Simulation summary

Within r2SCAN with HSE06 band edges, $\mathrm{Co_{Ge}}$ in germanium (at the chemical-potential limit giving the lowest formation energy, Δμ(Co) = -0.25 eV, Δμ(Ge) = 0 eV (elemental references)) (remark: an unsure finite-size correction; the defect may not keep this charge in a larger cell; not checked against measurements) is found to have a formation energy with Fermi level at valence band top (charge -3) of 4.16 eV.
Within r2SCAN-D4/SMD//B3LYP-D4, Si–O bond scission in Si(OSiH$_3$)$_3$-OSiH$_3$, a molecular model of SiO$_2$, via acidic hydrolysis with H$_3$O⁺ in water (3 additional explicit water molecules, 1 M etchant, associative mechanism) (remark: this method missed its lab check; the change with temperature is unreliable; the vibrations don't confirm a saddle; probably too high, as the hydronium must stay beside the bond) is found to have a log10 of the Eyring rate per bond in s⁻¹ (80 °C, 1 mol/L of etchant) of -3.6 and a log10 of the Eyring rate per bond in s⁻¹ (160 °C, 1 mol/L of etchant) of -2.7.
the reaction SiO* → O* + Si* on Al/Ir-terminated IrAl(110) was studied in harmonic transition-state theory on r2SCAN+rVV10//rev-vdW-DF2 (remark: the same calculation in rev-vdW-DF2 missed its lab check on barriers; only an estimate, as no saddle converged), where its log10 of the backward rate constant in s⁻¹ (300 °C, per site at unit coverages) equals 10.0 and its log10 of the reaction probability per collision from the gas (300 °C) equals 0.0.
Within PBE0-D3(BJ) on r2SCAN+rVV10 geometries, the reaction Ta-O + HF → Ta-F + H-O of one molecule with one Ta-O bond in amorphous Ta2O5 (at one 2.07 Å bond picked as typical, with the attacked Ta bonded to 6 O, and the leaving O to 3 Ta at angles of 106° and 106° to the bond) (remark: barely checked against measurements; a learned potential made the glass; other bonds change too; probably about 0.2 eV too low, to judge by coupled cluster on molecules; the search is unsure in glasses with a metal; the attacked bond doesn't fully break; a higher saddle may lie on the way) is found to have a transition-state energy (relative to the free gas and the empty glass) of 1.58 eV and an activation barrier (from the molecule's lowest state beside the bond) of 1.69 eV.
Within hybrid DFT (HSE06), the $\mathrm{N_{O}}$-$\mathrm{Vac_{La}}$ complex in A-lanthana (most favourable atomic arrangement for each defect charge) (remark: not checked against measurements) is found to have a relaxation volume (charge +2, Fermi level at the valence band top) of 9.2 Å³, a relaxation volume (charge +2, Fermi level at the conduction band bottom) of 10.9 Å³, a slope of the formation energy with tensile biaxial strain in the (001) plane (charge +2, Fermi level at the valence band top) of 39 meV/%, a slope of the formation energy with tensile strain under uniaxial stress along [100] (charge +2, Fermi level at the valence band top, minimum over orientations) of 5 meV/% and a slope of the formation energy with tensile strain under uniaxial stress along [100] (charge +2, Fermi level at the valence band top, maximum over orientations) of 9 meV/%.
Within hybrid DFT (HSE06), a C atom (bonded to 4 Si at 1.81 to 1.99 Å; 1.8 Å from the defect's centre; 1.2 Å into the 4H-SiC from the interface at the Si face (0001) of 4H-SiC) at a Si dangling bond (backed by three C) (charge +1; 1.1 Å into the 4H-SiC from the interface at the Si face (0001) of 4H-SiC) in a stack of atomistic model 2 of SiO$_2$ on the basal planes of 4H-SiC (remark: one small model of the interface) is found to have an intrinsic-atomic-orbital (IAO) charge of C (ground state) of -1.07 e.
polar HfO$_2$ (Pca2_1, No. 29) with 12.5% Al occupancy of the cation positions, the dopants grouped on adjoining sites and 3.12% of the O positions left empty to compensate (zero stress, Hf$_{28}$Al$_4$O$_{62}$ supercell, homogeneous switching via Pbcm with O atoms crossing the cation planes) was studied in DFT-PBEsol (remark: not checked against measurements), where its switching barrier equals 168.1 meV per formula unit, its energy of the reversed state relative to the start, with the dopants left in place equals 43.9 meV per formula unit and its spontaneous polarization (half the charge switched along c) equals 82.4 μC/cm².
An O atom (bonded to 1 In and 2 Ga; 3.47 Å from the defect) at interstitial H (charge +1; as a hydroxyl; nearest metals In at 2.7 Å, Ga at 2.7 Å, In at 2.7 Å, Ga at 2.8 Å and In at 2.9 Å) in amorphous In-Ga oxide (In:Ga = 1:1) was studied in DFT (r2SCAN) (remark: such values missed their lab check; a learned potential made the glass; includes a lasting rearrangement of the glass), where its quadrupole coupling C_Q of ¹⁷O equals 5.39 MHz and its field-gradient asymmetry η equals 0.42.
The $\mathrm{C_{O}}$-$\mathrm{K_{i}}$ complex in α-quartz silica (charge 0, C1 symmetry, atom: the defect's C, with 3 Si as neighbours) was studied in DFT (r2SCAN), where its on-site force constant (stiffest axis, with all other atoms held) equals 36.6 eV/Å², its on-site force constant (middle axis, with all other atoms held) equals 29.7 eV/Å² and its on-site force constant (softest axis, with all other atoms held) equals 8.72 eV/Å².
the gas-phase reaction cyclo[CH(CH2CH3)CH2CH2CH2CH2CH2] → cyclo[CH(CH2)CH2CH2CH2CH2CH2] + CH3 was studied in CCSD(T)//PBE0-D3(BJ) (remark: not checked against measurements), where its reaction enthalpy at 298 K equals 369.4 kJ/mol.
oxygen vacancy (V_O) close to the interface between amorphous Al$_2$O$_3$ and amorphous InGaZnO$_4$ (a-InGaZnO$_4$ side, 2.4 Å from interface 1, local coordination 2 Ga + 1 Zn) was studied in hybrid DFT (HSE06) (remark: one site in one model; a metastable level; the glass itself may hold the carrier; this method missed its lab check; includes rebonding), where its vertical level above valence band of amorphous InGaZnO4 (charge +1 to 0) equals 3.13 eV, its relaxation energy after the vertical transition (charge +1 to 0) equals 0.78 eV, its vertical level above valence band of amorphous InGaZnO4 (charge 0 to +1) equals 1.04 eV, its relaxation energy after the vertical transition (charge 0 to +1) equals 1.32 eV and its mass-weighted displacement ΔQ between the charge states (+1/0) equals 4.7 amu^½ Å.
Within rev-vdW-DF2, gaseous Ru(C5H7O3)3 (C5H7O3 has SMILES COC(=O)C=C(C)[O-]) (from the crystal with space group P-1, 2 formula units per primitive cell, hypothetical packing copied from the Al analogue) is found to have a dipole moment of 2.42 D and a mean Ru-O bond length of 2.013 Å.
Within DFT (r2SCAN), $\mathrm{W_{i}}$ in gallium nitride (most favourable atomic arrangement for each defect charge) (remark: not checked against measurements) is found to have a relaxation volume (charge +4, Fermi level at the valence band top) of 23.8 Å³, a relaxation volume (charge +4, Fermi level at the conduction band bottom) of 46.6 Å³, a slope of the formation energy with tensile biaxial strain in the (001) plane (charge +4, Fermi level at the valence band top) of -611 meV/%, a slope of the formation energy with tensile strain under uniaxial stress along [100] (charge +4, Fermi level at the valence band top, minimum over orientations) of -217 meV/% and a slope of the formation energy with tensile strain under uniaxial stress along [100] (charge +4, Fermi level at the valence band top, maximum over orientations) of -201 meV/%.
The reaction Si-O + HCl → Si-Cl + H-O of one molecule with one Si-O bond in porous organosilicate glass (SiCOH) with a CH3:Si ratio of 2:3 (Si$_{27}$C$_{18}$O$_{45}$H$_{54}$ model) (single typical site: bond length 1.61 Å, Si under attack with 4 O neighbors, departing O with 2 Si neighbors and a bond angle of 149°) was studied in r2SCAN on r2SCAN+rVV10 geometries (remark: barely checked against measurements; the glass is a bond-switching model; probably about 0.2 eV too low, to judge by coupled cluster on molecules), where its transition-state energy (relative to the free gas and the empty glass) equals 1.56 eV and its activation barrier (from the molecule's lowest state beside the bond) equals 1.79 eV.
Within HISS, O_i in low-density a-InGaZnO$_4$ (ρ = 5.24 g/cm³) (at a site where it rests at charge 0 as a peroxide ion, with O bonded to Zn at 2.11 Å, In at 2.21 Å, and O bonded to Ga at 1.90 Å, In at 2.25 Å, Fermi level at the conduction band minimum, against ½O2) (remark: a learned potential made the glass; not checked against measurements, and a related check on crystals missed; one site in one model) is found to have a formation energy (charge 0) of 0.89 eV and a formation energy (charge -2) of -1.76 eV.
$\mathrm{Zr_{i}}$ in silicon (charge +1, spin 3/2, about Td symmetry, nucleus: Si with 4 Si at 2.32 to 2.35 Å, 4.84 Å from the atom with the most spin, mean of 4 alike) was studied in r2SCAN on HSE06 geometries, where its net spin on the atom (in its Voronoi cell) equals 0.015 electrons.
Within DFT (r2SCAN), polar orthorhombic (Pca21) HfO2 with La on 12.5% of the cation sites and F on 6.25% of the anion sites (stress-free, one quasi-random Hf28La4O60F4 cell, uniform polarization reversal with the polar and spacer layers swapping roles) (remark: not checked against measurements; another path to the same state is lower) is found to have a switching barrier of 71.9 meV per formula unit.
A C atom (bonded to 2 C and N) of intact adsorbed aniline on pristine monoclinic ZrO$_2$(-111) (adsorbate coverage of 0.75 per nm²) was studied in r2SCAN on r2SCAN+rVV10 geometries, where its Bader charge of C (ground state) equals 0.26 e, its Bader charge of C (with the core hole, counting its charge) equals -0.88 e and its adsorbate's gain of Bader electrons with the core hole (which overstates the charge transfer) equals 0.14.
Within RPBE, diffusion of the Si vacancy along the coincidence interface of B20 CoSi(001) with Ti-terminated TiN(111) (periodic interface cell with 6:15 surface cells, 0° between the lattices, TiN strain 1.5% × -2.4%) (remark: the same calculation in r2SCAN missed its lab check; an idealized interface; not relaxed in its magnetic state; the interface was relaxed in a higher electronic state) is found to have a migration barrier (along [100]) of 1.39 eV, a migration barrier (along [010]) of 1.49 eV, a migration barrier in the easiest direction minus the bulk's of 0.47 eV and a migration barrier in the easiest direction minus the bulk's, plus the segregation energy of -0.33 eV.
Within r2SCAN + transition-state theory with r2SCAN vibrations, nickel monoaluminide (space group Pm-3m, No. 221) (0.2 at% Al above stoichiometry) (remark: this method missed its lab check on diffusion in compounds; a lower path may exist) is found to have a Arrhenius activation energy at 300 °C of the net-transport (not tracer) diffusivity of Ni of 2.83 eV, a log10 of the net-transport (not tracer) diffusivity of Ni in cm²/s at 100 °C of -40.3, a log10 of the net-transport (not tracer) diffusivity of Ni in cm²/s at 300 °C of -27.0, a log10 of the net-transport (not tracer) diffusivity of Ni in cm²/s at 400 °C of -23.3, a prefactor of the net-transport (not tracer) diffusivity of Ni of 0.009 cm²/s and an activation volume of the net-transport (not tracer) diffusivity of Ni of 0.48 atomic volumes.
Randomly placed interstitial C atoms in Mo (space group Im-3m) (12.0 per 100 lattice sites) was studied in LDA on PBEsol geometries, where its density of states at the Fermi level equals 0.69 states/(eV atom).
H interstitial in amorphous In-Ga-Zn-O (In:Ga:Zn = 2:1:1) (site-averaged, Fermi level at the conduction band minimum (n-type limit), ½H$_2$ reference) was studied in DD-PBE0 (remark: a learned potential made the glass; not checked against measurements), where its formation energy (charge +1) equals -0.45 eV and its formation energy (charge -1, counting only the hydride at -1) equals 0.89 eV.
A Zn atom (neighbours O at 1.92, 1.94, 2.11, 2.14 and 2.26 Å; nearest metal Zn at 2.77 Å; 3.85 Å from the defect) at interstitial H (charge 0; as H on metal; nearest metals Zn at 1.7 Å, Zn at 1.7 Å, Ga at 2.7 Å, Zn at 3.1 Å and In at 3.2 Å) in a-InGaZnO (In:Ga:Zn = 1:1:2) was studied in DFT (r2SCAN) (remark: a learned potential made the glass; the structure isn't a minimum in HSE06; the isotropic part lacks core polarization; this form is never the stable one in HSE06), where its isotropic ⁶⁷Zn hyperfine coupling equals -6.9 MHz, its principal ⁶⁷Zn hyperfine value (smallest in size) equals -4.7 MHz, its principal ⁶⁷Zn hyperfine value (middle in size) equals -7.0 MHz and its principal ⁶⁷Zn hyperfine value (largest in size) equals -9.0 MHz.
Within rev-vdW-DF2, CH$_3$CH$_2$CH$_2$C on Ru(0001) is found to have a shortest bond from adsorbate C to surface Ru of 2.02 Å and a longest C-C bond length within the adsorbate of 1.54 Å.
Within DFT (r2SCAN), $\mathrm{Mo_{W}}$ in 2H-tungsten disulfide (2H polytype, at the measured lattice, charge 0, atom: W with 6 S at 2.40 Å, 3.2 Å from the defect) is found to have a Bader charge of W (ground state) of 1.36 e and a change in the Bader charge of W (from the perfect crystal) of 0.00 e.
Within LAK, Heusler Cu$_2$HfAl (space group Fm-3m, No. 225) (remark: not checked against measurements) is found to have a ballistic conductance per area (across the (001) plane) of 0.582 ×10¹⁵ S/m², a ballistic conductance per area (across the (110) plane) of 0.624 ×10¹⁵ S/m², a ballistic conductance per area (across the (111) plane) of 0.669 ×10¹⁵ S/m² and a ballistic conductance per area (mean over all planes) of 0.630 ×10¹⁵ S/m².
The removal of one surface atom as WF4(g) on F-covered W(110) at a coverage of 21.2 F atoms/nm², starting from the clean surface (periodic surface cell, 0.85 nm² in area) was studied in RPBE//r2SCAN+rVV10 (remark: not checked against measurements; a rebuilt layer, which a real surface needn't reach; an upper bound), where its removal energy (at the easiest site found, with any ligands taken from the surface) equals 2.09 eV.
Within a collision-limit estimate on r2SCAN-D4//PBE0-D3(BJ), the gas-phase reaction SnCl2(NMe3) → SnCl2 + NMe3 (remark: not checked against measurements) is found to have a log10 of an upper bound on the high-pressure rate constant in s⁻¹ (200 °C) of 6.2, a log10 of an upper bound on the high-pressure rate constant in s⁻¹ (300 °C) of 8.3 and a log10 of an upper bound on the high-pressure rate constant in s⁻¹ (400 °C) of 9.7.
Al(C$_2$H$_5$)I$_2$/Al$_3$Sc(111) with mixed Al/Sc termination was studied in detailed balance with unit sticking on optB88-vdW//rev-vdW-DF2 (remark: the same calculation in rev-vdW-DF2 missed its lab check on binding energies; some starts fell apart, so it may be short-lived), where its log10 of the desorption rate constant in s⁻¹ (200 °C) equals -6.9, its log10 of the desorption rate constant in s⁻¹ (300 °C) equals -2.6 and its log10 of the desorption rate constant in s⁻¹ (400 °C) equals 0.3.
substitutional Sb on the Sn site in a freestanding puckered SnS monolayer was studied in rev-vdW-DF2 (remark: not checked against measurements), where its formation energy when neutral (from solid Sb and α-Sn) equals 1.42 eV.
Within LDA on r2SCAN+rVV10 geometries, a free-standing (001) film of 6 cation layers cut from polar orthorhombic (Pca21) HfO2 (polar axis c, with 3 H2O taken up on each face and 1 × (H⁺ taken off on the positive face and H⁺ added on the negative face) per 26 Å² cell) (remark: not checked against measurements; rough, as the bare film leaves this phase) is found to have an energy change from the bare film (per cell, taking up H2O, negative if favorable) of -9.656 eV.
Within PBEsol on r2SCAN+rVV10 geometries, a missing O atom at the (100) 180° domain wall of ferroelectric orthorhombic Hf$_{0.5}$Zr$_{0.5}$O$_2$ (space group Pca2₁) (with the tetragonal pattern reversed and the polar layers in register, cations ordered in planes that alternate along c, charge +2, defect at (0.25, 0.25, 0.25) of the non-polar parent's cell, 4-fold O site, one defect per 51 Å² of wall) (remark: not checked against measurements; uncorrected for its images' field, which can attract the wall) is found to have a size of its energy difference between the two domains of 0.073 eV.